Computed values

crystal & symmetry & method & atomic volume [Å^3/atom] \\
\hline
BaSn$_{19}$Sr$_3$Zn$_4$ & No. 160 & r²SCAN+rVV10 & 30.1 \\